According to r²SCAN, MgMoO6Pt [P21/m, No. 11] has a heat of formation of -1.8 eV atom⁻¹.
According to r²SCAN+U, F6FeMo [P-3m1, No. 164] has an average volume per atom of 16 Å³/atom.